{"formula": "CoHf2Se6", "sg": "P-31m", "xc": "r2SCAN+rVV10", "net moment [μB per atom]": 0.00}
{"formula": "V2ZnSn2", "sg": "P3m1, No. 156", "xc": "r²SCAN", "net moment [μB per atom]": 0.17}
{"formula": "Ga2RuO6", "sg": "P42/mnm, No. 136", "xc": "r2SCAN+rVV10", "remark": "the magnetic order is undecided", "net moment [μB per atom]": 0.21}
{"formula": "LiAuTe", "sg": "F-43m", "xc": "r2SCAN+rVV10", "net moment [μB per atom]": 0.00}
{"formula": "BaMg4O5", "sg": "I-4, No. 82", "xc": "r²SCAN", "net moment [μB per atom]": 0.00}
{"formula": "BaMnSc2S5", "sg": "Cmcm, No. 63", "xc": "r2SCAN+U+rVV10", "net moment [μB per atom]": 0.00}
{"formula": "Mn4TiN4", "sg": "P-43m, No. 215", "xc": "r²SCAN", "net moment [μB per atom]": 1.11}
{"formula": "Sr4CaSi2", "sg": "P21/m, No. 11", "xc": "r²SCAN", "remark": "the magnetic order is undecided", "net moment [μB per atom]": 0.03}